Crystal & Symmetry & Case & Functional & Remark & Electron affinity [eV] \\
\hline
triclinic H$_{3}$CdSI$_{3}$ & P1, no. 1 & nanosheet, 2 layers & HSE06+D3 & doubtful & 2.78 \\
orthorhombic FrPbBi intermetallic & Imm2, no. 44 & (010) facet, 10.8 Å film & PBEsol & - & 3.28 \\
orthorhombic calcium chromium nitride Ca$_{3}$CrN$_{3}$(001) surface & Cmcm, no. 63 & 10.0 Å film & HSE06 & - & 2.24 \\
K2PdF4 & C2/m & (110) surface, 15.0 Å film & PBEsol & - & 2.72 \\
orthorhombic Rb$_{2}$PdN$_{2}$O$_{4}$Cl$_{2}$(100) surface & Cmce, no. 64 & 7.6 Å film & TASK & - & 2.57 \\
tetragonal SrCu$_{2}$SiS$_{4}$(100) surface & I$\bar{4}$2m, no. 121 & 12.3 Å film & r2SCAN & - & 3.11 \\
tetragonal strontium lead selenide SrPbSe$_{2}$(110) surface & P4/mmm, no. 123 & 12.3 Å film & HSE06 & - & 2.68 \\
SrPb4Se5 & Immm & (010) surface, 12.2 Å film & HSEsol & - & 3.14 \\